Simulation summary

We ran HSE06 hybrid DFT on Be1 Cu2 Te4 Zr1 (P-42m, #111) and found that its cell volume per atom is 27.4 A^3/atom.

When As4 Co3 Mg3 O16 (P21/c, #14) is calculated with r2SCAN+U, the cell volume per atom is 12.1 A^3/atom.